* zinc-blende AlSb, Ni_{Al}: r2SCAN+rVV10 (remark: this charge state isn't settled) Ni–Sb nearest-neighbour bond length for charge +1 2.46 Å, displacement of Ni from the lattice site in charge state +1 0.14 Å